Simulation summary

Formula, Space group, System, Functional, Result
Sc4PAsBi2, P2/m, +3.6% shear strain between [010] and [001], r²SCAN-L, density of electronic states g(E) within roughly 0.2 eV on either side of the Fermi level 0.240 states/eV per atom
La2Ni2GeP, "P-6m2, hexagonal", -, DFT-PBEsol, density of electronic states g(E) within roughly 0.2 eV on either side of the Fermi level 0.625 states/eV per atom; modulus of rigidity (Hill average) 40.34 GPa; VRH Young's modulus 107.5 GPa; C11 166.6 GPa; C12 101.2 GPa; C13 71.85 GPa